## tetragonal LaFeAsO, (102) surface, top layer FeO, then As, from the bulk band edges
hybrid DFT (HSE06) results
E_vac − E_CBM: 2.94 eV